{"compound": "N2SrZr", "space_group": "R-3m, no. 166", "method": "PBE", "net magnetic moment [μB/atom]": 0.00}
{"compound": "inverse trirutile Cr2WO6", "space_group": "P42/mnm", "method": "r2SCAN+rVV10", "density [g/cm³]": 6.90, "energy above competing phases [meV/atom]": -24, "cohesive energy [eV/atom]": 6.11, "experiment": "density = 6680 kg/m³"}